First-principles data

Lu5Y3O12 (I212121), at 300 K | r²SCAN | cubic forces at classical thermal displacements percent of harmonic: 14 | four phonon percent of heat carrying phonons scattering: 2 | tunnelling percent of conductivity: 5
Mg3BN3 (P63/m), at 600 K | r²SCAN | cubic forces at classical thermal displacements percent of harmonic: 18 | four phonon percent of heat carrying phonons scattering: 9 | tunnelling percent of conductivity: 10
Ba2CuZn2P3 (P63/mmc, no. 194), temperature: 300 K | r²SCAN | cubic forces at classical thermal displacements percent of harmonic: 24 | four phonon percent of heat carrying phonons scattering: 8 | tunnelling percent of conductivity: 3
ordered WSe0.5S1.5 (Pm, no. 6), temperature: 300 K | r2SCAN+rVV10 | cubic forces at classical thermal displacements percent of harmonic: 12 | four phonon percent of heat carrying phonons scattering: 2 | tunnelling percent of conductivity: 0.00